Computed values

Formula	Space group	Case	Method	Distance from the Ba atom to its nearest neighbour, P (charge +2) [Å]	Displacement of the Ba atom from the lattice site (charge +2) [Å]	Distance from the Ba atom to its nearest neighbour, P (charge +1) [Å]	Displacement of the Ba atom from the lattice site (charge +1) [Å]	Distance from the Ba atom to its nearest neighbour, P (charge 0) [Å]	Displacement of the Ba atom from the lattice site (charge 0) [Å]
GaAl3P4	P-43m	Ba on Al's site, an ordered alloy	HSE	2.95	0.85	2.84	0.80	2.86	0.50